DFT results

We ran HSE06 on r2SCAN geometries on a Ga atom (neighbours O at 1.85, 1.89, 1.97 and 2.20 Å; H at 1.71 Å; nearest metal Ga at 2.82 Å; 1.71 Å from the defect) at an O vacancy holding one H (charge +1; as H on metal; the missing O was bonded to 1 In, 1 Ga and 1 Zn; nearest metals Zn at 1.7 Å, Ga at 2.0 Å, In at 2.6 Å, Ga at 3.1 Å and Ga at 3.2 Å) in amorphous indium gallium zinc oxide with an atomic ratio of In:Ga:Zn = 1:3:2 (remark: such values missed their lab check; a learned potential made the glass) and found that its ⁷¹Ga QCC (C_Q) is 20.4 MHz and its ηQ is 0.47. We ran HSE06 on r2SCAN geometries on a Ga atom (bonded to 4 O; 3.86 Å from the defect) at interstitial H (charge -1; as H on metal; nearest metals In at 1.8 Å, Zn at 2.0 Å, In at 2.8 Å, In at 2.9 Å and Ga at 2.9 Å) in amorphous indium gallium zinc oxide with an atomic ratio of In:Ga:Zn = 2:1:1 (remark: such values missed their lab check; a learned potential made the glass; usually not the lowest form at this charge) and found that its ⁷¹Ga QCC (C_Q) is 11.6 MHz.